| formula | space group | case | method | result |
|---|---|---|---|---|
| GaSbO4 | Pnc2 | without spin polarization | DFT (r2SCAN) | enthalpy of formation -1.77 eV per atom |
| SrY2BeO5 | Pnma | no spin | DFT (r2SCAN) | volume per atom 12.3 A^3/atom |
| CoPdCu3Zn3 | R3m | - | DFT (r2SCAN) | bulk modulus K 146 GPa |
| La3NiGe2 | Pnma | - | DFT (r2SCAN) | ρ 6.52 g/cm^3; energy relative to the most stable decomposition products 2 meV/atom; cohesion energy 4.85 eV per atom; DOS at the Fermi level 0.37 per eV per atom |
| CrOF | Pmn21 | - | the RPA on the spins' coupling (on r2SCAN+U's orbitals) | RPA ferromagnetic stabilization energy -10 meV per magnetic atom |
| La5YGe4 | R3 | - | PET-OMat, harmonic, on a structure that the potential relaxed and DFT didn't | lowest zone-center optical phonon frequency (MLIP, imaginary shown as negative) 43 cm^-1; maximum phonon frequency at Γ from a machine-learned interatomic potential (no NAC) 164 cm^-1; minimum phonon frequency over cell-doubling q-points with a machine-learned interatomic potential (negative values denote imaginary frequencies) 25 cm^-1; MLIP minimum phonon frequency ω_min (negative if imaginary, otherwise 0) 0 cm^-1; highest phonon wavenumber calculated with a machine-learning force field 165 cm^-1; ⟨ω_ph⟩ (ML potential) 104 cm^-1 |
| CaCo3Cu5 | P3m1 | - | DFT (r2SCAN) | enthalpy of formation -0.04 eV per atom |
| CrNi2Ir | Pnma | - | DFT (r2SCAN) | enthalpy of formation -0.06 eV per atom |
| NiCuP | P-62m | - | DFT (r2SCAN) | total magnetic moment per atom 0.00 Bohr magnetons per atom |
| Ni2MoO6 | P1 | - | r2SCAN+U | G-modulus 52 GPa; Young modulus 129 GPa |
| Mn2MoO6 | P42/mnm | - | r2SCAN+U | ρ 5.21 g/cm^3; energy relative to the most stable decomposition products 42 meV/atom |
| CaC2 | P2 | - | r2SCANh | total magnetic moment per atom 0.00 Bohr magnetons per atom |